Calculated properties

monolayer SnS2 on MoSi2(110) by r²SCAN+rVV10 with HSE06 band edges (remark: the sheet didn't stay whole; this method failed a lab check: a barrier's change between two contacts, against spectra) => Schottky barrier height for electrons 0.221 eV, Schottky barrier height for holes 2.24 eV
Ge0.875Sn0.125/Si0.375Ge0.53125Sn0.09375 on Ge0.9Sn0.1(001) by HSE06+SOC => conduction band offset E_c(second layer) − E_c(first layer) 0.0682 eV, valence band offset E_v(first layer) − E_v(second layer) 0.222 eV, calculated band gap E_g of the first layer 0.280 eV, calculated band gap E_g of the second layer 0.570 eV